DFT results

Within rev-vdW-DF2, NH4OF5 (Fmm2) is found to have an E_form of -1.29 eV/atom.
Within r²SCAN, monoclinic HfTi2S6 (C2/m) is found to have an E_form of -1.59 eV/atom.
CaZn4Al (Cmmm) was studied in r²SCAN, where its E_form equals -0.27 eV/atom.
rhombohedral ThRhH6 (R-3m) was studied in r²SCAN, where its E_form equals -0.38 eV/atom.